Simulation summary

GaSe monolayer supported on a polar α-In₂Se₃-like Ga₂Se₃ monolayer, 1×1 on 1×1 cells, the polar layer strained to fit, the polar layer's dipole towards GaSe, which lies on its fourfold side by optB86b-vdW (remark: not checked against measurements) => valence band offset (GaSe's edge minus the polar layer's) -0.831 eV, valence band edge of GaSe relative to the vacuum below the polar layer -6.912 eV
YNiGa₄ in No. 63, r2SCAN structure, axes a < c < b by PBEsol + Boltzmann transport with a constant mean free path (remark: the same calculation in r2SCAN missed its lab check) => ordinary weak-field Hall coefficient at 295 K (negative if electron-like) (field along a) 0.427 ×10⁻¹⁰ m³/C, ordinary weak-field Hall coefficient at 295 K (negative if electron-like) (field along b) 3.00 ×10⁻¹⁰ m³/C, ordinary weak-field Hall coefficient at 295 K (negative if electron-like) (field along c) 3.12 ×10⁻¹⁰ m³/C, ordinary weak-field Hall coefficient at 295 K (negative if electron-like) (averaged over directions) 2.18 ×10⁻¹⁰ m³/C